Calculated properties

S vacancy with added 2 F near the interface of amorphous SiO2 on monolayer MoS2, z = 1.5 Å into the MoS2 monolayer, with z = 0 at interface 1; HISS (remark: one site in one model; a nearby site is lower; a lower state of another sort isn't counted; the same calculation in HSE06 missed its lab check); Fermi level at the +2/0 charge-state crossover, relative to the monolayer MoS2 VBM 0.12 eV